Simulation summary

[r²SCAN+rVV10] CeS6Sb2Tl2 (C2/m, monoclinic): V/N = 28 Å3/atom
[HSE06 + spin-orbit coupling] AgBGe2O6 (C2/c, monoclinic), conduction electrons: max. power factor/τ (T = 300 K) = 2.7 ×10¹⁰ W/(m K² s), max. power factor/τ (T = 600 K) = 7.4 ×10¹⁰ W/(m K² s), max. power factor/τ (T = 900 K) = 13 ×10¹⁰ W/(m K² s)
[r2SCAN] CaAlSiO4(OH) (P212121): elastic stiffness C44 = 83.3 GPa, elastic stiffness C55 = 95.7 GPa, elastic stiffness C66 = 78.1 GPa
[r2SCAN] MgO10P2Ti2 (P2_1/c, monoclinic), 600 K: frequency at 50% cumulative lattice thermal conductivity = 82 cm⁻¹, frequency at 90% cumulative lattice thermal conductivity = 387 cm⁻¹
[r2SCAN] IrPSb (P2_1/c, monoclinic), 300 K: κL along a in a single 100 nm grain = 12 W m-1 K-1, intragrain lattice thermal conductivity along b for a grain size of 100 nm = 14 W m-1 K-1, κL ∥ c (within one 100 nm grain) = 13 W m-1 K-1
[r²SCAN+rVV10] ordered Ba0.25Sr0.75S (Cmmm, orthorhombic), 600 K: third- to second-order force ratio F3/F2 in percent at classical thermal displacements = 26, four-phonon percentage of the total scattering rate of heat-carrying phonons = 12, percentage contribution of tunneling to thermal conductivity = 5
[r²SCAN+U] olivine MgNiO4Si, 600 K: median phonon mean free path for heat conduction = 14 nm, median vg of heat-carrying phonons = 4.3 km/s, median lifetime of heat-carrying phonons = 3.3 ps
[r2SCAN] GeLu2O5 (Pnma, orthorhombic), 600 K: κL along a in a single 100 nm grain = 2.4 W m-1 K-1, intragrain lattice thermal conductivity along b for a grain size of 100 nm = 4.3 W m-1 K-1, κL ∥ c (within one 100 nm grain) = 2.6 W m-1 K-1
[r2SCAN] LaPO4 (P21/c), at 600 K: frequency at 50% cumulative lattice thermal conductivity = 63 cm⁻¹, frequency at 90% cumulative lattice thermal conductivity = 308 cm⁻¹
[r²SCAN + spin-orbit coupling] AsSeTe (C2/m, monoclinic), free holes (remark: The undoped crystal's own electrons and holes change the coefficient by 10 μV/K or more up to 10¹⁹ per cm³ at 600 K and up to 10¹⁹ at 900 K, and the second set's often at heavier doping and lower temperature too. Those values hang on the gap, and on giving electrons and holes the same relaxation time. r2SCAN usually makes a gap too narrow. HSE06 gives these bands a gap of 0.43 eV): maximum PF/τ at 300 K with a Seebeck coefficient of at least 100 μV/K in magnitude = 18 ×10¹⁰ W/(m K² s)
[r2SCAN] GeO2 (germanium(IV) oxide) (I-42d, tetragonal), 300 K: κL along a in a single 100 nm grain = 8.4 W m-1 K-1, intragrain lattice thermal conductivity along b for a grain size of 100 nm = 8.4 W m-1 K-1, κL ∥ c (within one 100 nm grain) = 5.6 W m-1 K-1
[r2SCAN] Bi2Ir2NbSc (Pmn2_1, orthorhombic): √⟨u_a²⟩ of Ir at 298 K = 0.066 Å, RMS atomic displacement (Ir, b axis, 298 K) = 0.066 Å, root-mean-square displacement of iridium along the c axis at 298 K = 0.065 Å, √⟨u_a²⟩ of Bi at 298 K = 0.067 Å, RMS atomic displacement (Bi, b axis, 298 K) = 0.068 Å, root-mean-square displacement of bismuth along the c axis at 298 K = 0.066 Å
[r²SCAN + spin-orbit coupling] YbMg2Sb2 (P-3m1) (remark: The undoped crystal's own electrons and holes change the coefficient by 10 μV/K or more up to 10²¹ per cm³ at 300 K, up to 10²¹ at 600 K and up to 10²¹ at 900 K, and the second set's often at heavier doping and lower temperature too. Those values, of which some even have their sign reversed, hang on the overlap, and on giving electrons and holes the same relaxation time. r2SCAN can close a real gap. HSE06 gives these bands a gap of 0.65 eV; The holes are so heavy that they may hop rather than move in bands, which the calculation assumes): thermopower S (undoped, a direction, 300 K) = -63 μV/K, thermopower S (undoped, a direction, 600 K) = -78 μV/K, thermopower S (undoped, a direction, 900 K) = -83 μV/K, Seebeck tensor component Scc at 300 K without doping = -53 μV/K, Seebeck tensor component Scc at 600 K without doping = -62 μV/K, Seebeck tensor component Scc at 900 K without doping = -51 μV/K
[HSE06 + spin-orbit coupling] BrNZn2 (Pna2_1, orthorhombic), conduction electrons: max. power factor/τ (T = 300 K) = 2.0 ×10¹⁰ W/(m K² s), max. power factor/τ (T = 600 K) = 5.6 ×10¹⁰ W/(m K² s), max. power factor/τ (T = 900 K) = 10 ×10¹⁰ W/(m K² s)
[r2SCAN] InRuSc2 (P4/mmm, tetragonal): temperature coefficient of resistivity at 300 K = 0.36 % per K, resistivity ρ at T = 77 K = 2.2 uOhm cm, 8 nm wire resistivity at 300 K along the best of three axes = 16 uOhm cm, electronic mean free path λ at T = 300 K weighted by contribution to the current = 14 nm, Drude scattering time τ at 300 K = 19 fs, κel at 300 K from the Wiedemann–Franz relation = 54 W m-1 K-1
[r2SCAN] Mg2S8TiY3 (R-3m, rhombohedral), 600 K: third- to second-order force ratio F3/F2 in percent at classical thermal displacements = 27, four-phonon percentage of the total scattering rate of heat-carrying phonons = 12, percentage contribution of tunneling to thermal conductivity = 9
[HSE06 + spin-orbit coupling] CaCd2P2 (P-3m1, trigonal), free holes: thermoelectric power (TEP) at 600 K with doping of 1e+18 per cubic centimetre = 604 μV/K, thermoelectric power (TEP) at 600 K with doping of 1e+19 per cubic centimetre = 407 μV/K, thermoelectric power (TEP) at 600 K with doping of 1e+20 per cubic centimetre = 218 μV/K, thermoelectric power (TEP) at 600 K with doping of 1e+21 per cubic centimetre = 70 μV/K
[r²SCAN+rVV10] ordered SbTe0.5S2.5 (Cmcm, orthorhombic): V/N = 30 Å3/atom
[r²SCAN + spin-orbit coupling] Li2PtO3 (lithium platinate) (C2/m, monoclinic), conduction electrons: thermoelectric power (TEP) at 600 K with doping of 1e+18 per cubic centimetre = -709 μV/K, thermoelectric power (TEP) at 600 K with doping of 1e+19 per cubic centimetre = -511 μV/K, thermoelectric power (TEP) at 600 K with doping of 1e+20 per cubic centimetre = -316 μV/K, thermoelectric power (TEP) at 600 K with doping of 1e+21 per cubic centimetre = -148 μV/K
[r²SCAN+U] orthoferrite TmFeO3: Tm phonon band center = 129 cm⁻¹, Fe phonon band center = 263 cm⁻¹, O phonon band center = 426 cm⁻¹
[r2SCAN] ordered CuGaSe0.5S1.5 (C2, monoclinic), 300 K: frequency below which phonons contribute 50% of κL in 100 nm grains = 53 cm⁻¹, frequency below which phonons contribute 90% of κL in 100 nm grains = 109 cm⁻¹
[r2SCAN] Ca3CuIrO6 (C2/c, monoclinic), 300 K: median vg of heat-carrying phonons along the κ_max direction = 2.4 km/s, median lifetime of heat-carrying phonons along the direction of highest thermal conductivity = 5.3 ps
[r2SCAN] L12 Cu3Al (Pm-3m), at 300 K: third- to second-order force ratio F3/F2 in percent at classical thermal displacements = 18, four-phonon percentage of the total scattering rate of heat-carrying phonons = 12, percentage contribution of tunneling to thermal conductivity = 2
[r2SCAN] NbNi2ScSn2 (R3m, rhombohedral), 600 K: median phonon mean free path for heat conduction = 28 nm, median vg of heat-carrying phonons = 2.9 km/s, median lifetime of heat-carrying phonons = 8.8 ps